DFT results

According to r²SCAN ΔSCF on r²SCAN+rVV10 geometries, a surface Hf atom (bonded to 5 O, and to O of the adsorbate; 1.2 Å below the adsorbate-free surface's top heavy atom) beside reacted O3 (split into HO2 (with H from the slab, on Hf) and H2NO (with NH2 from the slab, with no bond to the surface)) on aminated m-HfO2(001) surface with bridging NH2 and bridging OH coverages of 3.8 and 3.8 nm⁻², respectively (θ = 0.95 nm⁻²) (remark: its lab check passed, but had no case like this; the surface is metastable, as it has a lower form; other products may be lower; less sure for a transition metal in a compound) has a binding energy offset of the hafnium 4f7/2 photoemission peak from the substrate's own peak of -0.14 eV, an initial-state contribution to the Hf 4f7/2 core-level shift relative to the substrate peak of -0.26 eV and a core-hole screening contribution to the Hf 4f7/2 BE shift relative to the substrate signal of 0.12 eV. According to r2SCAN, an In atom (bonded to 5 O; 3.71 Å from the defect) at an O vacancy (charge +2; the missing O was bonded to 1 In and 3 Zn; nearest metals In at 1.9 Å, Zn at 2.2 Å, Zn at 2.6 Å, Zn at 3.0 Å and Zn at 3.3 Å) in amorphous In-Zn oxide (In:Zn = 1:1) (remark: such values missed their lab check, which had only other elements; a learned potential made the glass; includes a lasting rearrangement of the glass) has a ¹¹⁵In nuclear quadrupole coupling constant (C_Q) of 143 MHz and an electric field gradient asymmetry parameter of 0.14. According to PBEsol, sphalerite-structure GaN:(Li,Ti) with 4.17 at.% Li and 8.33 at.% Ti relative to all cations (fully relaxed, single Ga42Ti4Li2N48 SQS) (remark: not checked against measurements) has a ΔE relative to wurtzite of 39.6 meV per formula unit. At the HSE06-D3(BJ)//r²SCAN+rVV10 level, the reaction O-Mn(EtCp)* + NH3 → O-Mn(NH2)* + EtCpH (co-reactant's ligand exchange; following O-H* + Mn(EtCp)2 → O-Mn(EtCp)* + EtCpH; the grafted Mn is bonded to one O and one OH of the surface) on α-cristobalite SiO2(101) terminated by 4.9 non-geminal single silanol groups per nm² (surface cell area 1.63 nm²) (remark: r2SCAN+rVV10 missed its lab check on barriers; a lower path may exist) shows an E_a (relative to the adsorbed state) of 1.39 eV and a relative energy of the transition state (zero = separated reactants) of 0.47 eV. According to r²SCAN+rVV10, SnS-type GeS monolayer, uncharged 180° domain wall (at -2% strain along the armchair axis with the other axis held, started between two rows, two walls per 10 cells) (remark: not checked against measurements; the wall may be at a saddle, and functionals differ widely) has a wall line energy γ_DW (negative values indicate a preference for stripes) of 176.63 meV/Å, a wall width from the steepest gradient between rows of 2.1 Å and a maximum polar displacement between domain walls normalized to the single-domain value of 1.04. According to DD-RSH-CAM, B-site Ca (Ca_B) in zinc-blende boron nitride (remark: not converged with the cell's size; this method missed its lab check) has an E(-/0) - E_VBM of 1.92 eV and an E_CBM - E(-/0) of 4.62 eV. According to r²SCAN-D4//ωB97X-D3(BJ), the reactant complex of the gas-phase ligand exchange Ru(MeCp)2 + AlCl3 → Ru(MeCp)Cl + Al(MeCp)Cl2 (singlet spin state) (remark: not checked against measurements) has an enthalpy relative to the separated reactants at 298 K of -71.0 kJ mol⁻¹. At the HSE06 on r²SCAN geometries level, a Ga atom (bonded to 4 O; 3.45 Å from the defect) at interstitial H (charge -1; as H on metal; nearest metals Ga at 1.5 Å, In at 2.3 Å, Ga at 2.3 Å, Ga at 3.5 Å and Ga at 3.5 Å) in amorphous In-Ga oxide (In:Ga = 1:5) (remark: such values missed their lab check; a learned potential made the glass; usually not the lowest form at this charge; includes a lasting rearrangement of the glass) shows a C_Q(⁷¹Ga) of 30.3 MHz. According to rev-vdW-DF2, the dissociation of adsorbed CH3O into adsorbed CH3 and O on Mo/Si-terminated tetragonal MoSi2(110) has a transition-state C–O bond length for the bond being broken of 1.86 Å, an absolute value of the transition-state imaginary frequency, frozen slab of 585 cm^-1, a q_ads(TS), net Bader charge of -1.13 e and a change in forward activation energy on including zero-point energy of -0.11 eV. At the r²SCAN+rVV10//rev-vdW-DF2 level, COOH adsorbed on the Ir(111) surface precovered with 2.9 × 10^14 CH2CHCH2/cm² (1.03 nm² surface supercell) (remark: the same calculation in rev-vdW-DF2 missed its lab check on clean surfaces) shows an energy of formation from H2O(g), CH4(g) and H2(g) of 1.05 eV and a change in adsorbate binding energy from the clean surface (positive = weakened, negative = strengthened) of 0.00 eV. According to r2SCAN, Sn on Si's site at the Si core of the 90° Shockley partial in SiC (space group F-43m) (Burgers vector 1/6⟨112⟩, line along ⟨110⟩, glide plane (111), core structure: glide set, with the double-period reconstruction, one defect per 12.3 Å of line) (remark: this method missed its lab check in Si) has a binding energy to the dislocation (positive = attractive) at a Fermi level 0.52 eV above the VBM of 0.93 eV and a binding energy to the dislocation (positive = attractive) at a Fermi level 1.72 eV above the VBM of 0.93 eV. According to r²SCAN molecular dynamics, the recoil ejection of F from the surface of F/Ge(100) at a coverage of 6.3 nm⁻² (substrate initially bare with p(2×2) buckled dimers) (PKA: outermost F with 1 F–Ge bond to the surface, E_PKA = 5.165 eV, direction: outward normal, cell: 1.28 nm², temperature: 0 K, one trajectory) has an E_kin,⊥ of the F atom at 7.84 fs of 3.71 eV, an E_kin,⊥ of the F atom at 17.69 fs of 2.08 eV, an E_kin,⊥ of the F atom at 30.83 fs of 1.14 eV, an E_kin,⊥ of the F atom at 47.7 fs of 0.70 eV and an E_kin,⊥ of the F atom at 67.21 fs of 0.50 eV. According to optB88-vdW//rev-vdW-DF2, cyclo[CCHCHCHCH]* → CHCHCHCHC* on Pt(111) (remark: not checked against measurements) has a reaction energy relative to isolated adsorbed species, without coadsorbate interactions of -0.46 eV. According to r²SCAN with spin–orbit coupling, alpha-WB (space group I41/amd) (remark: not checked against measurements) has a S_F, summed over both spins of 28.1 Å⁻², an average Fermi velocity of 7.26 ×10⁵ m/s and an electronic density of states at the Fermi energy, N(E_F) of 0.283 states/(eV atom). According to r²SCAN with semicore states, an O atom (bonded to 1 In and 2 Ga at 1.83 to 2.15 Å) in amorphous In-Ga-O with In:Ga = 1:2 (melt-quench model no. 3, without defects) (remark: such values missed their lab check; a learned potential made the glass) has a C_Q(¹⁷O) of 5.95 MHz. According to HSE06, free-standing 2H-WS2 monolayer containing Al_W beside V_S (remark: such values missed their lab check) has an E(0/+) - E_VBM of 0.16 eV, an E_CBM - E(0/+) of 2.20 eV, a vacuum-aligned ε(+1/0) of -5.95 eV, an E(-/0) - E_VBM of 1.18 eV, an E_CBM - E(-/0) of 1.18 eV and a vacuum-aligned ε(0/-1) of -4.93 eV. According to r²SCAN+rVV10, the band of the O-H stretch of OH bonded to Si (3 modes per cell) at the reacting site before the step O-H* + HfCl4 → O-HfCl3* + HCl on Si0.5Ge0.5(100), dimers OH-terminated on Si and H-terminated on Ge, alternating sides along the row (1.2 nm² supercell) (remark: one random arrangement of the alloy) has an average length of the bonds undergoing the stretching vibration of 0.962 Å and a longitudinal Cartesian force constant between the bonded atoms of 49.6 eV/Å². At the ωB97M-V//ωB97X-D3(BJ) level, the gas-phase protolysis Mo((CH3)3CN)2Cl2 + HI → Mo((CH3)3CN)2ClI + HCl shows an Eckart tunnelling correction κ for the highest-energy TS at 100 °C of 1.2, an Eckart tunnelling correction κ for the highest-energy TS at 200 °C of 1.1, an Eckart tunnelling correction κ for the highest-energy TS at 300 °C of 1.1 and an Eckart tunnelling correction κ for the highest-energy TS at 400 °C of 1. According to RPBE//r²SCAN+rVV10, the etch step *Zn + *OH + HF(g) + NH3(g) → *Zn-F + H2O(g) + NH3(g) (HF turning OH into H2O, with NH3 as the proton's relay) on hydroxylated w-ZnO(0001), bridging OH 5.6 nm⁻² (1.08 nm² supercell) (remark: not checked against measurements; a better way to the gas may need less; the polar slab has an unscreened field) has a ΔE for desorbing both volatile reaction products of 1.05 eV. At the r²SCAN+rVV10//rev-vdW-DF2 level, the reaction Si3H8* → SiH3SiH2* + SiH3* on Si-terminated tetragonal WSi2(112) precovered with 4.8 CH3 per nm² (1.24 nm² cell) (remark: not checked against measurements; the layer rearranges into a higher form than its reference, and a lower one may exist) shows a reaction energy relative to isolated adsorbed species, without coadsorbate interactions of 0.38 eV. At the ωB97X-D3(BJ) level, the transition state of the gas-phase protolysis Ti(N(CH3)2)2Cl2 + HCl → Ti(N(CH3)2)Cl3 + HN(CH3)2 (singlet pathway) shows an absolute value of the imaginary frequency of 618 cm^-1 and a net charge of the first reactant fragment from Hirshfeld population analysis of 0.26 e. According to LAK with a full core hole on r²SCAN geometries, an O atom (neighbours Zn at 1.84 Å (which has 3 O), Ga at 1.86 Å (4 O), Zn at 2.00 Å (4 O)) in low-density amorphous InGaZnO4 (4.75 g/cm³) (melt-quench model no. 8, without defects, 1 eV smearing, energy calibration from the experimental ZnO peak position) (remark: not checked against measurements; a learned potential made the glass) has a σ_peak (O K-edge absorption, 1st of 4 peaks) of 0.92 Mb, an absolute height of the 2nd of 4 peaks in the oxygen K-edge absorption spectrum of 0.76 Mb, an O K-edge XANES peak cross-section (peak 3 of 4) of 0.39 Mb and a cross section at the 4th of 4 maxima in the O K-edge XANES of 0.38 Mb. According to RPBE//rev-vdW-DF2, the decomposition of adsorbed AlH(CH3)2 to adsorbed Al(CH3)2 and adsorbed H on aluminum-terminated θ-CuAl2(001) with 6.8 preadsorbed iodine atoms per square nanometer (1.46 nm² surface supercell) (remark: the surface itself rearranges; the layer rearranges into a higher form than its reference, and a lower one may exist) has an E_TS − E(separately adsorbed products) of 1.33 eV. At the BEEF-vdW on rev-vdW-DF2 geometries level, an ordered monolayer of the phosphonic acid C4H11O3P (R-PO(OH)2 → RPO3H* + ½ H2, R = butyl) on bare NiAl(110) (4.33 molecules per nm², 1 per cell) (remark: this kind of calculation missed its lab check; such changes were mostly too negative) shows a work function shift relative to the uncoated surface of -1.86 eV.